Simulation summary

crystal  symmetry  functional  excitonic binding energy EB from the Mott–Wannier model [eV]  Wannier-Mott exciton radius [Å]
Y3CHSe2  No. 194  the Wannier-Mott model (on r²SCAN's masses and permittivity)  0.035  20.6
NaGe  No. 15  the Wannier-Mott model (on r²SCAN's masses and permittivity)  0.032  24.5